Calculated properties

gaseous SbMe2F | PBE0-D3(BJ) | distance from the central Sb to the ligand C atom 2.141 Å | distance from the central Sb to the ligand F atom 1.931 Å | IAO charge on the central Sb 1.10 e | Bader partial charge on the Sb centre 1.43 e